{"formula": "InLuO3", "sg": "P6_3cm, No. 185", "measured": "density 8.3 g/cm³", "xc": "r²SCAN", "volumetric mass density [g cm⁻³]": 8.25, "energy above the lowest-energy combination of other phases [meV/atom]": 28, "cohesive energy E_c [eV/atom]": 5.84}
{"formula": "B25C6N25", "sg": "Pm, No. 6", "xc": "HSE", "net spin moment [μB/atom]": 0.00}
{"formula": "Nb2Ba5O10", "sg": "Cmc2_1, No. 36", "xc": "r2SCAN+U, at the ground state's structure", "estimated energy separation from the Ce³⁺ 5d state to the conduction band minimum [eV]": 0.23}
{"formula": "stishovite (SiO2)", "case": "Cu(i)", "xc": "r2SCAN, against HSE06's band edges", "donor level below the CBM [eV]": 1.67, "acceptor transition level relative to the valence band maximum [eV]": 6.75, "ionisation energy of the defect's deepest level with respect to the closer band edge [eV]": 2.41}
{"formula": "Ni7Co", "sg": "Fm-3m, No. 225", "case": "(211) slab", "xc": "r²SCAN", "remark": "on the CoNi side of (211), with the saddle 0.23 eV below the gas", "dissociative adsorption barrier of gas-phase H2O (r2SCAN) [eV]": 0.00}
{"formula": "HfSi5N8", "sg": "Cmc2_1, No. 36", "xc": "HSE", "theoretical E_gap [eV]": 3.69}
{"formula": "PbSr6GeO2", "sg": "Pmc2_1, No. 26", "xc": "r²SCAN", "formation energy [eV/atom]": -1.63}
{"formula": "Cd8Cu16GeSi8Te7S24", "sg": "Cm, No. 8", "case": "(111) slab", "xc": "r²SCAN", "surface energy γ [J/m^2]": 0.42}